First-principles data

## dissociation of adsorbed C2H2 into 2 adsorbed CH on Rh(111) at a N precoverage of 4.0 nm⁻², slab cell with a surface area of 1.01 nm²
harmonic transition-state theory on r2SCAN+rVV10//rev-vdW-DF2 results
remark: the same calculation in rev-vdW-DF2 missed its lab check on clean surfaces' barriers; the saddle has no imaginary mode on a rigid slab; DFT didn't follow the whole path; the slab's lower magnetic state isn't used
log10 of the rate constant of the forward reaction in s⁻¹ at 200 °C: 6.4
log10 of the rate constant of the forward reaction in s⁻¹ at 300 °C: 7.5
log10 of the rate constant of the forward reaction in s⁻¹ at 400 °C: 8.3
log10 kb (s⁻¹ per site, unit coverages) at 300 °C: 5.4

## the gas-phase reaction SnMe3(NEt2) → SnMe3 + NEt2
CCSD(T)//PBE0-D3(BJ) results
remark: not checked against measurements
bond strength as the dissociation enthalpy at T = 298 K: 273.0 kJ mol⁻¹

## rock-salt MgO, germanium interstitial (Ge(i)), lowest-energy structure on the migration pathway
HSE06 results
remark: not checked against measurements
relaxation volume in charge state 0: 37.0 Å^3

## one Co atom on suspended single-layer 1H-WSe2 with a pair of neighbouring V_Se in the upper face
r2SCAN+rVV10 results
remark: not checked against measurements; assumes that the spin changes freely
energy barrier for penetration through the sheet from above, measured from the landing site: 2.90 eV
out-of-plane diffusion barrier across the sheet from the bottom side, from the landing site: 1.01 eV